First-principles data

Pd$_3$K$_8$H$_8$ (C2/m); r²SCAN; mean Bader basin volume (K) 24.1 Å³; mean Bader basin volume (Pd) 37.0 Å³; mean Bader basin volume (H) 13.8 Å³
FeSi2 (Fm-3m); r²SCAN; mean Bader basin volume (Fe) 12.8 Å³; mean Bader basin volume (Si) 12.9 Å³
Cs2KLaBr6 (P21/c); r2SCAN+rVV10; mean Bader basin volume (Cs) 40.6 Å³; mean Bader basin volume (K) 21.0 Å³; mean Bader basin volume (La) 21.5 Å³; mean Bader basin volume (Br) 45.5 Å³
GaMg$_2$CuS$_4$ (I$\bar{4}$2m); r²SCAN; mean Bader basin volume (Cu) 14.8 Å³; mean Bader basin volume (Mg) 6.2 Å³; mean Bader basin volume (Ga) 12.6 Å³; mean Bader basin volume (S) 31.2 Å³